First-principles data

## Nb5Ni, (010) film, about 13 Å thick ({110} on the underlying cubic axes), with Ti for the outermost Nb
HISS+SOC results
work function Φ: 4.32 eV

## tetragonal Nb<sub>3</sub>Si<sub>2</sub> (100) surface (P4/mbm, No. 127), 13.4 Å film
r2SCAN meta-GGA results
work function Φ: 4.26 eV

## monoclinic W<sub>2</sub>GeSi<sub>3</sub> (010) surface (P2<sub>1</sub>/m, No. 11), 9.1 Å film
r2SCAN meta-GGA results
work function Φ: 4.36 eV

## monoclinic TiNi (001) surface (P2<sub>1</sub>/m, No. 11), 4.6 Å film
DFT-LDA results
work function Φ: 4.03 eV

## Pt<sub>2</sub>Ta, film with its surfaces parallel to the (001) planes, about 8 Å thick ({11-20} on the underlying hexagonal axes), with Al for the outermost Ta
HSE06 hybrid DFT results
remark: doubtful: this k-mesh is coarse for a metal
work function Φ: 4.59 eV

## tetragonal ZnNiYSi<sub>2</sub> (100) surface (I-4m2, No. 119), 3.9 Å film
DFT-LDA results
work function Φ: 3.74 eV

## monoclinic Ni<sub>3</sub>GeSi<sub>2</sub> (001) surface (P2<sub>1</sub>/m, No. 11), 7.9 Å film
r²SCAN+rVV10 results
work function Φ: 4.72 eV

## HfSb2 (I4/mcm), (101) surface, 4.5 Å film
r2SCAN meta-GGA results
work function Φ: 4.56 eV